Computed values

Formula & Symmetry & Method & Average volume per atom [A^3/atom] \\
\hline
TiPdSi & P-6m2 & PET-OMAD-S (machine-learned potential) & 14.4 \\